DFT results

[r²SCAN with semicore states] amorphous 2:2:1 indium-gallium-zinc oxide, O atom (bonded to 2 Ga and 1 Zn at 1.82 to 1.99 Å), defect-free, quenched sample 2 (remark: such values missed their lab check; a learned potential made the glass): ¹⁷O quadrupole coupling C_Q (eQV_zz/h) = 5.23 MHz
[HSE06 on r²SCAN+rVV10 geometries] antipolar Pbca phase of Hf0.5Zr0.5O2 with 6.25% of the cations replaced by Gd, another 3.12% by Si and 1.56% of the O atoms removed for charge compensation, stress-free, one quasi-random Zr15Hf14Gd2SiO63 cell (remark: not checked against measurements; 4f levels left out): highest occupied energy level vs. that of the polar Pca2_1 polymorph, aligned on the anions = -0.12 eV, conduction band minimum relative to that of the polar Pca21 phase (aligned at the anions) = 0.11 eV
[scalar-relativistic Hartree-Fock] an isolated pair of neutral Mg and Fe atoms, lowest electronic state found, spin-unrestricted (remark: unlike r2SCAN's): N_α − N_β at R = 2.2 Å = 6, N_α − N_β at R = 2.4 Å = 6
[HSE06 on r²SCAN geometries] a-GaZnO (Ga:Zn = 1:1), O atom (bonded to 2 Ga; to 2 Ga and 1 Zn without the defect; 3.57 Å from the defect) at interstitial H (charge -1; as a hydroxyl; nearest metals Ga at 2.3 Å, Zn at 2.5 Å, Zn at 2.8 Å, Zn at 2.9 Å and Zn at 3.0 Å) (remark: such values missed their lab check; a learned potential made the glass; metals trap two of the electrons, and in HSE06 such forms are almost never as stable as charge +1; includes a lasting rearrangement of the glass): ¹⁷O quadrupole coupling C_Q (eQV_zz/h) = 4.60 MHz